Computed values

r2SCAN meta-GGA gives a Zn atom (with a share of the trapped electrons; neighbours O at 1.94, 2.04 and 2.19 Å; nearest metal Ga at 2.47 Å; 3.65 Å from the defect) at interstitial H (charge -1; as a hydroxyl; nearest metals Zn at 2.5 Å, Ga at 2.5 Å, Zn at 2.6 Å, Zn at 2.7 Å and Zn at 3.0 Å) in amorphous GaZnO_x (Ga/Zn = 1/2) (remark: not checked against measurements; a learned potential made the glass; metals trap two of the electrons, and in HSE06 such forms are almost never as stable as charge +1; includes a lasting rearrangement of the glass; without the cell's charged background, about 0.2 eV higher per unit of positive charge; with the core hole its sign may differ) a Zn 1s BE shift (initial state only) vs. mean Zn BE of the defect-free film of 0.40 eV and an initial-state ΔBE(Zn 1s) vs. the same atom without the defect of 0.11 eV.
PBE0-D3(BJ)/SMD//B3LYP-D4 predicts that the aqueous oxidation of the Si-C bond of SiF3-CH2SiH3 (a cluster model of SiC or SiCO) by peracetic acid (3 further explicit waters, etchant at 1 mol/L, multistep oxidation) (remark: this method missed its lab check; the change with temperature is unreliable) has a log10(k_Eyring/s⁻¹) per bond at 80 °C with 1 mol/L etchant of -5.7.
rev-vdW-DF2 gives the reaction H2* + I* → HI* + H* on Sc/Si-terminated ScSi(010) (axes c < a < b) (remark: not checked against measurements) a Δ_rE for separately adsorbed species of 1.86 eV.
r²SCAN+rVV10 gives Be+Ti co-substituted rocksalt AlN (cation-site fractions: 25% Be, 25% Ti) (zero stress, one Al₂₄Be₁₂Ti₁₂N₄₈ special quasirandom structure (SQS)) an Al effective coordination number of 5.9, an average bond length of Al of 2.021 angstrom, a Ti effective coordination number of 5.7, an average bond length of Ti of 2.036 angstrom, a Be effective coordination number of 3.0 and an average bond length of Be of 1.742 angstrom.
RPBE on r²SCAN geometries predicts that the point defect Mn_Nb in trigonal Nb₂N (diniobium nitride) [P-31m, no. 162] (Δμ_i ≤ 0 and vacancy E_f ≥ 0 as the only bounds on the rich limits, no limits from other compounds) (remark: not checked against measurements) has a Mn impurity formation energy in the Nb-rich limit, referenced to bulk Mn of 1.45 eV and a Mn impurity formation energy in the N-rich limit, referenced to bulk Mn of 0.23 eV.
r2SCAN meta-GGA predicts that N on O's site in amorphous In-Ga oxide (In:Ga = 1:5) (charge +1, as N bonded to an O, with O bonded to Ga at 1.80 Å, and N bonded to Ga at 1.85 Å, Ga at 1.89 Å) (remark: a learned potential made the glass) has an interatomic distance of the O–N bond of 1.534 angstrom, a highest harmonic frequency from a partial Hessian of the defect atoms only of 798 cm-1, a Bader charge of that O of -0.86 e and a Bader charge of that N of -0.90 e.
r²SCAN ΔSCF predicts that a Ga atom (with a share of the trapped electrons; neighbours O at 1.89, 1.94 and 1.95 Å; nearest metal Ga at 2.49 Å; 2.39 Å from the defect) at interstitial H (charge -1; as a hydroxyl; nearest metals Ga at 2.4 Å, Ga at 2.5 Å, Ga at 2.6 Å, Ga at 2.6 Å and Ga at 2.9 Å) in amorphous GaZnO_x (Ga/Zn = 5/1) (remark: not checked against measurements; a learned potential made the glass; metals trap two of the electrons; includes a lasting rearrangement of the glass; without the cell's charged background, about 0.2 eV higher per unit of positive charge) has a Ga 2p core-level binding energy shift relative to the Ga average in the defect-free film of -0.14 eV.
r²SCAN-D4/SMD//B3LYP-D4 with no outer waters gives the ligand-exchange equilibrium [Hf(OH)₂(H₂O)₆]²⁺ + C₆H₆O₃ ⇌ [Hf(C₆H₅O₃)(OH)(H₂O)₄]²⁺ + 3 H₂O in water (ligand, in any protonation state: maltolate) (remark: not checked against measurements, and ωB97M-V/SMD's mean absolute error on binding constants is 9.3 log units) a logarithm of the equilibrium constant (log_10 K) at 25 °C of 11.3.
DD-PBE0 on r²SCAN geometries gives an Co atom inserted into amorphous GeSe (charge state -1, E_F at midgap, averaged over the lowest-energy site of each cell) (remark: not checked against measurements; a learned potential made the glass; an electronic state is unsure) a solution energy referenced to the isolated Co atom of -4.20 eV.
r²SCAN+rVV10 gives the antipolar Pbca phase of ZrO₂ with Be substituted on 3.12% of the cation sites and 1.56% of the O sites vacant for charge compensation (in-plane cell vectors of the polar phase's (001) plane scaled by 0% biaxial strain, own orientation of lowest energy, one special quasi-random Zr₃₁BeO₆₃ cell) a Be effective coordination number of 3.0, an average bond length of Be of 1.566 angstrom, a Zr effective coordination number of 6.7, an average bond length of Zr of 2.144 angstrom, an O effective coordination number of 3.3 and an average bond length of O of 2.114 angstrom.
r²SCAN+rVV10 gives C5H5N adsorbed on bare TaC(100) (adsorbed without dissociation, 0.78/nm²) a net charge of the adsorbed species by Bader partitioning of -0.06 e and an adsorption-induced work function change of -0.84 eV.
r²SCAN+rVV10 predicts that a surface Si atom (bonded to 3 Co and 3 Si, and to O of the adsorbate; 0.1 Å below the adsorbate-free surface's top heavy atom; one of 3 alike) beside intact adsorbed Ti(OMe)4 on pristine CoSi₂(111) terminated by a complete Si–Co–Si triple layer (0.91 nm⁻² coverage) has a smallest bond length d(Si–Co) of 2.26 angstrom, a longest Si–Co bond length of 2.27 angstrom, a r(Si-Si) of 2.57 angstrom and a length of the Si-O bond to the adsorbed species of 1.78 angstrom.
harmonic transition-state theory on optB88-vdW//rev-vdW-DF2 gives the reaction Al(N(CH3)3)* → Al* + N(CH3)3* on Al/Cu-terminated η2-CuAl(001) (axes b < c < a) (remark: the same calculation in rev-vdW-DF2 missed its lab check on barriers) a decadic logarithm of the forward rate coefficient in s⁻¹ at 200 °C of 6.2, a decadic logarithm of the forward rate coefficient in s⁻¹ at 300 °C of 7.5, a decadic logarithm of the forward rate coefficient in s⁻¹ at 400 °C of 8.4 and a base-10 logarithm of the per-site reverse rate constant in s⁻¹ at 300 °C and unit coverages of 6.5.
r²SCAN ΔSCF gives the point defect Ir_Ga in GaAs (gallium(III) arsenide) (charge +2, atom: As with 1 Ir at 2.37 Å and 3 Ga at 2.52 Å, 2.4 Å from the defect) (remark: such values missed their lab check; one k-point can split like atoms by about 0.3 eV; less sure, as charge may have moved towards the hole) a ΔBE(As 3d) vs. defect-free bulk of 0.73 eV and a final-state contribution to the As 3d core-level shift relative to the perfect crystal of -0.23 eV.
r²SCAN+rVV10//rev-vdW-DF2 predicts that the reaction Mo(CH2CHCH2)Cp(CO)2* → Mo(CH2CCH2)Cp(CO)2* + H* on Mo(321) precovered with 1.8 (Cp) per nm² (1.67 nm² cell) (remark: the same calculation in rev-vdW-DF2 missed its lab check on clean surfaces' barriers; an adsorbate's ring lies on the surface, and has nearly left its metal; it may split as it lands) has a transition-state energy relative to the adsorbed reactant of 1.25 eV.
rev-vdW-DF2 predicts that the band of the rock of CH3 bonded to Si (the higher in wavenumber of 2 such; 3 modes per cell) at the reacting site after the step O-H* + SiMe3(NMe2) → O-SiMe3* + HNMe2 on hydroxylated h-La₂O₃(0001) slab carrying 10.0 OH groups per nm² (cell covering 1.2 square nanometres) (remark: such values missed their lab check in r2SCAN+rVV10; one of several forms of this termination; the product may have lower forms) has a harmonic band position averaged over modes with intensities as weights of 818 cm-1.
harmonic transition-state theory on r²SCAN+rVV10//rev-vdW-DF2 predicts that SiHI₂(ads) → SiHI(ads) + I(ads) on HfSi(210) (Si termination, b < c < a setting) (remark: the same calculation in rev-vdW-DF2 missed its lab check on barriers) has a base-10 logarithm of the per-site reverse rate constant in s⁻¹ at 300 °C and unit coverages of 9.0.
r2SCAN meta-GGA predicts that B at the bcc-W Σ17 (530)[001] symmetric tilt grain boundary (solute swapped for a W atom 0.6 Å from the plane of the boundary, one per 0.88 nm² of boundary area) (remark: this method missed its lab check; the solute relaxes over 1 Å off that site) has a segregation energy with respect to the interstitial solute in bulk W (negative if bound) of -2.21 eV.
LAK on r²SCAN geometries gives InP:Zr (F-43m, N_Zr = 6.1×10²⁰ cm⁻³, 3.12% of In sites) (neutral-dopant supercell, cell held at the pristine r2SCAN+rVV10 lattice, point symmetry -42m at the site, spin-orbit coupling omitted) (remark: not checked against measurements; another form is close in energy, and other methods may prefer it) a Zr character at the bottom of the conduction band of 0.2 % and an exchange splitting of the conduction band minimum (minority minus majority spin) of 0.006 eV.
rev-vdW-DF2 gives the reaction SiCl4* → SiCl3* + Cl* on Si-terminated Mo3Si(110) precovered with 8.9 O per nm² (1.35 nm² cell) (remark: this method missed its lab check on clean surfaces' barriers; the layer has a lower arrangement that the search missed; the layer rearranges into a higher form than its reference, and a lower one may exist) a transition-state energy relative to the adsorbed reactant of 1.25 eV and an apparent activation energy relative to the gas-phase reactant of 0.79 eV.
r²SCAN-D4/SMD//B3LYP-D4 gives the aqueous cleavage of the Ti-N bond of Ti(OH)3-NHTi(OH)3 (a cluster model of the oxidised surface of a nitride of Ti) by HF2⁻ (3 further explicit waters, etchant at 1 mol/L, a path on which the metal first binds the new group) (remark: this method missed its lab check; includes the metal's uptake of water; the metal may hold too few waters; forms with a further bridge, which can be much lower, were left out) a ΔG_PC relative to isolated reactants (T = 25 °C) of -146.7 kJ mol⁻¹.
PBEsol (partly with r²SCAN force constants) + T-matrix and Boltzmann transport gives the point defect Si_Zn in ZnTe (zinc telluride) (charge state 0, off-center Si resembling a vacancy-interstitial pair, defect density 1e20 cm⁻³) (remark: the same calculation in r2SCAN missed its lab check) a phononic thermal conductivity k_ph at 200 K of 13.5 W/(m K), a phononic thermal conductivity k_ph at 400 K of 8.21 W/(m K) and a phononic thermal conductivity k_ph at 600 K of 5.74 W/(m K).
HSE06 on r²SCAN geometries predicts that InGaZnO4 (R3m) with Sb on 11.1% of the Zn sites (1.4×10²¹ cm⁻³) (crystal with Ga and Zn in separate layers, periodic array of neutral dopants, at the undoped r2SCAN lattice, site symmetry m, no spin-orbit coupling) (remark: not checked against measurements; another form is close in energy, and other methods may prefer it) has a Fermi energy measured from the bottom of the conduction band for rigid filling of the undoped host bands with as many electrons of 1.329 eV and a rigid-band density of states at the Fermi level of the undoped host at the same electron concentration of 2e+21 per eV per cm³.
harmonic transition-state theory on RPBE//rev-vdW-DF2 predicts that SiH₃N(CH₃)₂* → SiH₂N(CH₃)₂* + H* on Ni/Si-terminated NiSi(111) with 1.9 Cp/nm² preadsorbed (1.54 nm² of surface per periodic cell) (remark: the saddle has no imaginary mode on a rigid slab; any barrier to entering the layer is left out; the saddle is mainly another motion than the bond's breaking; may be too fast, as any rise to the separated fragments isn't counted) has a log10 of the reactive sticking coefficient at 300 °C, neglecting site blocking by the layer of -12.0.
PBEsol on HSE06 geometries predicts that the point defect Sc_Al in alpha-aluminium oxide [R-3c, no. 167] (charge +1, spin 1/2, about C1 symmetry, nucleus: Al with 6 O at 1.82 to 2.01 Å, 2.01 Å from the atom with the most spin) has a ²⁷Al quadrupolar coupling constant of 3.56 MHz and a spin density integrated over the atom's Voronoi cell of -0.003 electrons.
r2SCAN meta-GGA predicts that an O atom (of a hydroxyl; neighbours Zn at 1.99 Å (which has 4 O), Zn at 2.00 Å (4 O), Zn at 2.15 Å (4 O); H at 0.987 Å; 0.99 Å from the defect) at interstitial H (charge +1; as a hydroxyl; nearest metals Zn at 2.3 Å, Zn at 2.5 Å, Zn at 2.5 Å, In at 2.6 Å and Zn at 2.7 Å) in amorphous InZnO_x (In/Zn = 1/2) (remark: not checked against measurements; a learned potential made the glass; without the cell's charged background, about 0.2 eV higher per unit of positive charge; with the core hole its sign may differ) has an O 1s BE shift (initial state only) vs. mean O BE of the defect-free film of 0.40 eV and an initial-state ΔBE(O 1s) vs. the same atom without the defect of 0.95 eV.
r2SCAN meta-GGA gives B at the Σ13 (320)[001] symmetric tilt grain boundary in fcc Cu (substituting on the most compressed Cu site, one solute atom per 0.69 nm²) (remark: this method missed its lab check) a segregation energy with respect to the interstitial solute in bulk Cu (negative if bound) of -1.54 eV.
G0W0 from r²SCAN + r²SCAN relaxation energies gives the point defect Ir_Y in rhombohedral yttrium oxyfluoride (remark: spin-orbit coupling matters here, and is left out; less sure for a partly filled d or f shell; the carriers may be the host's own; a charge may not be stable; the host's gap may be too narrow; not converged with the cell's size; not checked against measurements) a (+3/+2) triple donor level above the valence band of 1.00 eV.
optB86b-vdW on r²SCAN geometries predicts that the point defect Fe_Ta in hexagonal TaB₂ (tantalum diboride) [P6/mmm, no. 191] (remark: not checked against measurements) has a Fe impurity formation energy, referenced to bulk Fe and bulk Ta of 1.06 eV.
r²SCAN+rVV10 on rev-vdW-DF2 geometries gives an ordered monolayer of the amine C8H19N (R-NH2 → RNH2*, R = octyl) on unmodified iridium (111) (remark: not checked against measurements; a thicker slab probably binds a little more strongly; a small difference, which magnifies errors) a ΔE per added molecule (3.93 → 4.49 molecules/nm², ΔE < 0 favorable) of -0.4 eV and a ΔE per added molecule (4.49 → 5.24 molecules/nm², ΔE < 0 favorable) of -1.2 eV.
r2SCAN meta-GGA predicts that a Zn atom (bonded to 5 O; 3.35 Å from the defect) at an O vacancy with one H 6.0 Å away (charge -1; as H on metal; the missing O was bonded to 1 In and 2 Ga; the metals nearest to the vacant site are In at 2.0 Å, Zn at 2.3 Å, Ga at 2.5 Å, Ga at 3.0 Å and In at 3.1 Å) in amorphous In-Ga-Zn oxide (In:Ga:Zn = 2:3:1) (remark: such values missed their lab check; a learned potential made the glass; it may ionize in a larger cell; metals trap two of the electrons, and in HSE06 such forms are almost never as stable as charge +1) has a ⁶⁷Zn NMR quadrupolar coupling parameter C_Q of -10.6 MHz and a η (EFG) of 0.81.
rev-vdW-DF2 gives the band of the rock of CH3 bonded to Si (the highest in wavenumber of 3 such; 3 modes per cell) at the reacting site before the step O-SiMe3* + Sn(NMe2)4 → O-Sn(NMe2)3* + SiMe3(NMe2) (earlier: SiMe3(NMe2) binds at O-H and loses NMe2 as HNMe2) on α-cristobalite SiO₂(101) with a single-silanol density of 4.9 nm⁻² (cell covering 1.6 square nanometres) (remark: such values missed their lab check in r2SCAN+rVV10) a harmonic band position averaged over modes with intensities as weights of 839 cm-1.